{"compound": "lone H ad-atom on W(110)", "method": "transition-state theory on RPBE with r²SCAN+rVV10's prefactor", "remark": "the same calculation in r2SCAN+rVV10 missed its lab check on barriers", "hop frequency per pathway in the second easiest direction at 25 °C [s⁻¹]": 2.6e+09, "hop frequency per pathway in the second easiest direction at 100 °C [s⁻¹]": 1.5e+10, "hop frequency per pathway in the second easiest direction at 250 °C [s⁻¹]": 1.1e+11, "hop frequency per pathway in the second easiest direction at 400 °C [s⁻¹]": 3.4e+11}
{"compound": "a single Ti adatom on bare AlN(10-10)", "method": "transition-state theory on rev-vdW-DF2 with r²SCAN+rVV10's prefactor", "remark": "the same calculation in r2SCAN+rVV10 missed its lab check on barriers; the adatom is metastable, as it's lower once it enters or rearranges the surface; assumes that the spin changes freely along the path", "hop frequency per pathway in the second easiest direction at 25 °C [s⁻¹]": 1e-31, "hop frequency per pathway in the second easiest direction at 100 °C [s⁻¹]": 8.2e-23, "hop frequency per pathway in the second easiest direction at 250 °C [s⁻¹]": 1.1e-12, "hop frequency per pathway in the second easiest direction at 400 °C [s⁻¹]": 4.9e-07}
{"compound": "single Rh adatom on clean InP(110)", "method": "transition-state theory on HSE06//r²SCAN+rVV10 with r²SCAN+rVV10's prefactor", "remark": "the same calculation in r2SCAN+rVV10 missed its lab check on barriers; it lies within the top layers, so is no ordinary adatom", "hop frequency per pathway in the second easiest direction at 25 °C [s⁻¹]": 1.1e-07, "hop frequency per pathway in the second easiest direction at 100 °C [s⁻¹]": 0.00084, "hop frequency per pathway in the second easiest direction at 250 °C [s⁻¹]": 22, "hop frequency per pathway in the second easiest direction at 400 °C [s⁻¹]": 6000}
{"compound": "a single Ge adatom on bare Ge(100), with buckled dimers (p(2×2))", "method": "transition-state theory on r²SCAN+rVV10", "remark": "this method missed its lab check on barriers; a lower route may have been missed; the prefactor is assumed, and may be tenfold off", "hop frequency per pathway in the second easiest direction at 25 °C [s⁻¹]": 7.2e-06, "hop frequency per pathway in the second easiest direction at 100 °C [s⁻¹]": 0.036, "hop frequency per pathway in the second easiest direction at 250 °C [s⁻¹]": 660, "hop frequency per pathway in the second easiest direction at 400 °C [s⁻¹]": 160000}
{"compound": "single Cu adatom on clean InAs(110)", "method": "transition-state theory on rev-vdW-DF2 with r²SCAN+rVV10's prefactor", "remark": "the same calculation in r2SCAN+rVV10 missed its lab check on barriers; the adatom is metastable, as it's lower once it enters or rearranges the surface", "hop frequency per pathway in the second easiest direction at 25 °C [s⁻¹]": 0.0057, "hop frequency per pathway in the second easiest direction at 100 °C [s⁻¹]": 4.7, "hop frequency per pathway in the second easiest direction at 250 °C [s⁻¹]": 9800, "hop frequency per pathway in the second easiest direction at 400 °C [s⁻¹]": 680000}
{"compound": "lone Cu ad-atom on Pd(110)", "method": "transition-state theory on PBEsol", "remark": "the same calculation in r2SCAN+rVV10 missed its lab check on barriers", "hop frequency per pathway in the second easiest direction at 25 °C [s⁻¹]": 1.5e-11, "hop frequency per pathway in the second easiest direction at 100 °C [s⁻¹]": 7.4e-07, "hop frequency per pathway in the second easiest direction at 250 °C [s⁻¹]": 0.17, "hop frequency per pathway in the second easiest direction at 400 °C [s⁻¹]": 160}
{"compound": "lone Ru ad-atom on Co(101̄0)", "method": "transition-state theory on r²SCAN+rVV10 with RPBE's prefactor", "remark": "this method missed its lab check on barriers", "hop frequency per pathway in the second easiest direction at 25 °C [s⁻¹]": 5.3e-11, "hop frequency per pathway in the second easiest direction at 100 °C [s⁻¹]": 1.8e-06, "hop frequency per pathway in the second easiest direction at 250 °C [s⁻¹]": 0.26, "hop frequency per pathway in the second easiest direction at 400 °C [s⁻¹]": 190}
{"compound": "a single Mo adatom on Cu(110) under 3% of biaxial compression", "method": "transition-state theory on r²SCAN+rVV10", "remark": "not checked against measurements; the adatom is metastable, as it's lower once it enters or rearranges the surface; the adatom is partly embedded, or the surface buckles under it", "hop frequency per pathway in the second easiest direction at 25 °C [s⁻¹]": 4.8e-09, "hop frequency per pathway in the second easiest direction at 100 °C [s⁻¹]": 8.7e-05, "hop frequency per pathway in the second easiest direction at 250 °C [s⁻¹]": 6.3, "hop frequency per pathway in the second easiest direction at 400 °C [s⁻¹]": 3100}
{"compound": "single Cu adatom on bare wurtzite ZnO(10-10)", "method": "transition-state theory on rev-vdW-DF2 with r²SCAN+rVV10's prefactor", "remark": "the same calculation in r2SCAN+rVV10 missed its lab check on barriers", "hop frequency per pathway in the second easiest direction at 25 °C [s⁻¹]": 0.030, "hop frequency per pathway in the second easiest direction at 100 °C [s⁻¹]": 21, "hop frequency per pathway in the second easiest direction at 250 °C [s⁻¹]": 37000, "hop frequency per pathway in the second easiest direction at 400 °C [s⁻¹]": 2.4e+06}
{"compound": "a single Si adatom on bare GaN(10-10)", "method": "transition-state theory on rev-vdW-DF2 with r²SCAN+rVV10's prefactor", "remark": "the same calculation in r2SCAN+rVV10 missed its lab check on barriers; the adatom is metastable, as it's lower once it enters or rearranges the surface", "hop frequency per pathway in the second easiest direction at 25 °C [s⁻¹]": 2.3e-23, "hop frequency per pathway in the second easiest direction at 100 °C [s⁻¹]": 2.6e-16, "hop frequency per pathway in the second easiest direction at 250 °C [s⁻¹]": 3e-08, "hop frequency per pathway in the second easiest direction at 400 °C [s⁻¹]": 0.00087}
{"compound": "lone Rh ad-atom on Ir(110)", "method": "transition-state theory on RPBE with PBEsol's prefactor", "remark": "the same calculation in r2SCAN+rVV10 missed its lab check on barriers", "hop frequency per pathway in the second easiest direction at 25 °C [s⁻¹]": 4.2e-10, "hop frequency per pathway in the second easiest direction at 100 °C [s⁻¹]": 8.7e-06, "hop frequency per pathway in the second easiest direction at 250 °C [s⁻¹]": 0.73, "hop frequency per pathway in the second easiest direction at 400 °C [s⁻¹]": 390}
{"compound": "lone Rh ad-atom on Mo(100)", "method": "transition-state theory on r²SCAN+rVV10 with PBEsol's prefactor", "remark": "this method missed its lab check on barriers; the slab's magnetism may be an artefact", "hop frequency per pathway in the second easiest direction at 25 °C [s⁻¹]": 0.00014, "hop frequency per pathway in the second easiest direction at 100 °C [s⁻¹]": 0.25, "hop frequency per pathway in the second easiest direction at 250 °C [s⁻¹]": 1300, "hop frequency per pathway in the second easiest direction at 400 °C [s⁻¹]": 150000}
{"compound": "lone Ir ad-atom on Rh(110)", "method": "transition-state theory on PBEsol", "remark": "the same calculation in r2SCAN+rVV10 missed its lab check on barriers; functionals disagree on its spin", "hop frequency per pathway in the second easiest direction at 25 °C [s⁻¹]": 2.2e-21, "hop frequency per pathway in the second easiest direction at 100 °C [s⁻¹]": 8.5e-15, "hop frequency per pathway in the second easiest direction at 250 °C [s⁻¹]": 2.8e-07, "hop frequency per pathway in the second easiest direction at 400 °C [s⁻¹]": 0.0041}
{"compound": "lone chlorine adatom on otherwise adsorbate-free β-Mo₂N(001)", "method": "transition-state theory on r²SCAN+rVV10 with rev-vdW-DF2's prefactor", "remark": "this method missed its lab check on barriers; the slab's magnetism may be an artefact", "hop frequency per pathway in the second easiest direction at 25 °C [s⁻¹]": 7.6e+07, "hop frequency per pathway in the second easiest direction at 100 °C [s⁻¹]": 5.7e+08, "hop frequency per pathway in the second easiest direction at 250 °C [s⁻¹]": 5.7e+09, "hop frequency per pathway in the second easiest direction at 400 °C [s⁻¹]": 2.1e+10}
{"compound": "lone Co adatom on the bare (010) face of NiSi (space group No. 62 in the Pnma setting, b shortest)", "method": "transition-state theory on RPBE with r²SCAN+rVV10's prefactor", "remark": "the same calculation in r2SCAN+rVV10 missed its lab check on barriers; functionals disagree on its spin; the thin slab distorts; the surface is metastable, as it has a lower form; the prefactor is assumed, and may be tenfold off", "hop frequency per pathway in the second easiest direction at 25 °C [s⁻¹]": 1.5e-24, "hop frequency per pathway in the second easiest direction at 100 °C [s⁻¹]": 3.7e-17, "hop frequency per pathway in the second easiest direction at 250 °C [s⁻¹]": 9.6e-09, "hop frequency per pathway in the second easiest direction at 400 °C [s⁻¹]": 0.00045}
{"compound": "lone Ir ad-atom on Ru(101̄0)", "method": "transition-state theory on r²SCAN+rVV10 with PBEsol's prefactor", "remark": "this method missed its lab check on barriers; the slab's magnetism may be an artefact", "hop frequency per pathway in the second easiest direction at 25 °C [s⁻¹]": 8.2e-12, "hop frequency per pathway in the second easiest direction at 100 °C [s⁻¹]": 3.9e-07, "hop frequency per pathway in the second easiest direction at 250 °C [s⁻¹]": 0.084, "hop frequency per pathway in the second easiest direction at 400 °C [s⁻¹]": 76}
{"compound": "individual Ag adatom on the (2×1) reconstruction of Si(100) with all dimer atoms singly Cl-terminated", "method": "transition-state theory on rev-vdW-DF2 with r²SCAN+rVV10's prefactor", "remark": "the same calculation in r2SCAN+rVV10 missed its lab check on barriers", "hop frequency per pathway in the second easiest direction at 25 °C [s⁻¹]": 680, "hop frequency per pathway in the second easiest direction at 100 °C [s⁻¹]": 46000, "hop frequency per pathway in the second easiest direction at 250 °C [s⁻¹]": 5.4e+06, "hop frequency per pathway in the second easiest direction at 400 °C [s⁻¹]": 7.7e+07}
{"compound": "single Mo adatom on clean NiAl(110)", "method": "transition-state theory on r²SCAN+rVV10", "remark": "this method missed its lab check on barriers; functionals disagree on its spin", "hop frequency per pathway in the second easiest direction at 25 °C [s⁻¹]": 430000, "hop frequency per pathway in the second easiest direction at 100 °C [s⁻¹]": 9e+06, "hop frequency per pathway in the second easiest direction at 250 °C [s⁻¹]": 2.9e+08, "hop frequency per pathway in the second easiest direction at 400 °C [s⁻¹]": 2e+09}
{"compound": "lone Cu ad-atom on Al(110)", "method": "transition-state theory on r²SCAN+rVV10", "remark": "this method missed its lab check on barriers; the adatom is metastable, as it's lower once it enters or rearranges the surface", "hop frequency per pathway in the second easiest direction at 25 °C [s⁻¹]": 1.2e-10, "hop frequency per pathway in the second easiest direction at 100 °C [s⁻¹]": 4.1e-06, "hop frequency per pathway in the second easiest direction at 250 °C [s⁻¹]": 0.61, "hop frequency per pathway in the second easiest direction at 400 °C [s⁻¹]": 450}